{"compound": "IrAl thermal ALD on Al/Ir-terminated IrAl(110) using sequential Ir(CH2CHCH2)(CO)3, Al(N(CH3)2)3 and H2 pulses", "system": "doses: 10 Pa for 2 s then 100 Pa for 10 s then 100 Pa for 10 s, with 5 s purges", "method": "a mean-field microkinetic model on RPBE//rev-vdW-DF2 (worse than guessing on published processes)", "remark": "this model missed its lab check; growth from the precursor alone may be false; the model has no sink for the precursor's carbon, so any that stays limits growth; self-limited growth, off the film's composition; growth that counts as self-limited may still rise with the dose", "net Al growth per cycle at 400 °C [atoms/nm²]": 0.37, "net Ir growth per cycle at 400 °C [atoms/nm²]": 7.1}
{"compound": "production of OH⁻ plus SnCl by dissociative attachment of a free electron to vapor-phase SnCl(OH)", "method": "ωB97M-V//ωB97X-D3(BJ)", "remark": "not checked against measurements", "thermochemical threshold Eth(0 K) [eV]": 2.27}
{"compound": "zinc-blende GaP", "space_group": "F-43m", "system": "vacancy of P, charge +2, spin 1/2, about C3v symmetry, nucleus: Ga with 4 P at 2.35 to 2.40 Å, 6.84 Å from the atom with the most spin, mean of 3 alike", "method": "DD-PBE0 on HSE06 geometries", "remark": "this charge is never the stable one; rough, as it's sensitive to the k-mesh; the isotropic part lacks core polarization", "⁶⁹Ga isotropic hyperfine coupling [MHz]": 7.67, "⁶⁹Ga anisotropic hyperfine parameter b (A∥ = a + 2b) [MHz]": 1.27}
{"compound": "amorphous WO3 with 4.1 OH/nm² (model of the native oxide on W)", "system": "reaction O-H* + Hf(NO3)4 → O-Hf(NO3)3* + HNO3, 1.46 nm² of surface per supercell", "method": "rev-vdW-DF2//r2SCAN+rVV10", "remark": "not checked against measurements; one patch of a glass that a learned potential made; the path is probably at a poor site", "energy change of reaction from isolated reactants to adsorbed products [eV]": -0.93, "reaction energy from the separated reactants to the separated products [eV]": -0.84, "desorption energy of the gaseous by-product [eV]": 0.10}
{"compound": "clean (100) surface of silicon with p(2×2) ordering of buckled dimers", "system": "surface Si atom (bonded to 3 Si, and to C of the adsorbate; 0.4 Å below the adsorbate-free surface's top heavy atom; one of 2 alike) beside intact adsorbed MgCp2, surface coverage 0.85 nm⁻²", "method": "r2SCAN on r2SCAN+rVV10 geometries", "remark": "partly dissociated, with a bond stretched by over 18%", "Bader charge on Si in the ground state [e]": 0.20, "Bader charge on core-ionised Si, counting the hole's positive charge [e]": -0.83}
{"compound": "amorphous Si3N4 surface with 4.3 NH2 and 4.3 NH groups per nm²", "system": "C atom (in C6O6W; bonded to O and W, and to N of the surface) of reacted W(CO)6 (inserted into a surface Si-N bond), surface coverage 0.86 nm⁻²", "method": "HSE06 ΔSCF on r2SCAN+rVV10 geometries", "remark": "its lab check passed, but had no case like this; one small patch, and a learned potential made the glass; the surface is metastable, as it has a lower form; other products may be lower; less sure, as electrons probably drifted into a level that the hole pulls down", "BE(C 1s) relative to E_vac of the surface prior to adsorption (single-line experimental calibration) [eV]": 290.73}
{"compound": "SiC on Si-terminated RhSi(011) in the MnP structure, indexed with b < a < c", "method": "rev-vdW-DF2", "remark": "this method missed its lab check; the surface itself rearranges", "E_f [CH4(g)/SiH4(g)/H2(g) reference] [eV]": 2.33}
{"compound": "amorphous In-Ga-Zn oxide (In:Ga:Zn = 1:2:1)", "system": "O atom (bonded to 2 In and 2 Ga; 3.67 Å from the defect) at an O vacancy (charge 0; the missing O was bonded to 1 In, 1 Ga and 1 Zn; nearest metals Ga at 1.6 Å, Zn at 1.8 Å, In at 2.0 Å, Zn at 3.4 Å and Ga at 3.5 Å)", "method": "r2SCAN meta-GGA", "remark": "not checked against measurements; a learned potential made the glass; with the core hole its sign may differ", "O 1s binding energy shift in the initial-state approximation, relative to the O mean in the pristine film [eV]": -0.06, "initial-state ΔBE(O 1s) vs. the same atom without the defect [eV]": -0.06}
{"compound": "SbHBr2⁺(g) dissociating from its rearranged geometry to SbBr2⁺(g) and H(g)", "method": "ωB97M-V//ωB97X-D3(BJ)", "remark": "not checked against measurements", "dissociation energy (T = 0 K) [eV]": 1.70}
{"compound": "TiAl(110) (γ phase, Al termination) with P on one top-plane Al site", "system": "(hkl) based on the 4-atom cell", "method": "rev-vdW-DF2", "remark": "this method missed its lab check on pure metals", "substitutional impurity formation energy (μ_P set by gaseous PH3 minus 3/2 H2, μ_Al by bulk solid Al) [eV]": -1.52, "energy of the impurity at this site relative to the same kind of site 5.5 Å deep (negative means more stable here) [eV]": -0.69}
{"compound": "interstitial H in non-crystalline In-Zn oxide of metal ratio In:Zn = 1:3", "system": "average over sites", "method": "HSE06 + transition-state theory with r2SCAN prefactors", "remark": "a learned potential made the glass; not checked against measurements", "lg(k/s⁻¹) of the lowest-barrier H⁺ hop to a different O at 100 °C, charge state +1": 5.7, "lg(k/s⁻¹) of the lowest-barrier H⁺ hop to a different O at 250 °C, charge state +1": 7.8, "lg(k/s⁻¹) of the lowest-barrier H⁺ hop to a different O at 400 °C, charge state +1": 9.0}
{"compound": "bare Au(111)", "system": "ordered monolayer of the alkyne C10H18 (R-C≡CH → RCC* + ½ H2, R = octyl)", "method": "r2SCAN+rVV10 on rev-vdW-DF2 geometries", "remark": "not checked against measurements; without the herringbone reconstruction; a small difference, which magnifies errors", "ΔE_rxn per additional molecule for a coverage change from 3.92 to 4.58 nm⁻² (exothermic if negative) [eV]": -0.4, "ΔE_rxn per additional molecule for a coverage change from 4.58 to 5.49 nm⁻² (exothermic if negative) [eV]": -0.4}
{"compound": "adsorbate-free wurtzite ZnO(10-10)", "system": "ligand transfer O* + COCl2 → O-COCl* + Cl*, which hands Cl to a top Zn atom (originally bonded to 3 O), periodic surface cell, 1.34 nm² in area", "method": "transition-state theory on rev-vdW-DF2//r2SCAN+rVV10", "remark": "not checked against measurements", "log10 of the surface reaction rate constant in s⁻¹ at 150 °C, from the adsorbed state": 11.5, "log10 of the surface reaction rate constant in s⁻¹ at 250 °C, from the adsorbed state": 11.6, "log10 of the surface reaction rate constant in s⁻¹ at 350 °C, from the adsorbed state": 11.7}
{"compound": "zinc-blende gallium monoarsenide", "system": "vacant As site next to a H interstitial, charge +1, spin 1/2, about Cs symmetry, nucleus: Ga with 1 H at 1.60 Å and 3 As at 2.45 to 2.46 Å, 3.94 Å from the atom with the most spin", "method": "r2SCAN on HSE06 geometries", "remark": "this charge is never the stable one; the isotropic part lacks core polarization; in a test radical the isotropic part was over 25% off the all-electron value", "⁶⁹Ga isotropic hyperfine coupling [MHz]": 388, "⁶⁹Ga anisotropic hyperfine parameter b (A∥ = a + 2b) [MHz]": 13.1}
{"compound": "ZrO2:(In,Ta) in the polar Pca2₁ phase, on 6.25% and 6.25% of cation sites respectively", "system": "cell and ions relaxed to zero stress, single Zr28In2Ta2O64 SQS cell, single-domain state, 1 along the long axis, 3 along P measured from the fluorite phase", "method": "DFT-LDA", "remark": "not checked against measurements", "e33 [C/m²]": -1.77, "e31 [C/m²]": -1.48, "e32 [C/m²]": -1.66, "e15 [C/m²]": -0.19, "e24 [C/m²]": 0.76}
{"compound": "amorphous InGaZnO4 (cooled at 3 K/ps)", "system": "In atom (neighbours O at 2.05, 2.14, 2.15, 2.15 and 2.31 Å; nearest metal Zn at 2.97 Å; 2.11 Å from the defect) with the most spin in its sphere at an O vacancy holding one H (charge 0; as H on metal; the missing O was bonded to 3 In; nearest metals In at 2.1 Å, In at 2.1 Å, In at 2.2 Å, Zn at 2.9 Å and Ga at 3.5 Å)", "method": "r2SCAN meta-GGA", "remark": "a learned potential made the glass; it may ionize in a larger cell; this form is never the stable one in HSE06", "s contribution to the local spin moment in the PAW sphere [electrons]": 0.038, "p spin population ρp inside the atom's PAW sphere [electrons]": 0.034, "d-orbital spin population in the atom's PAW sphere [electrons]": 0.011}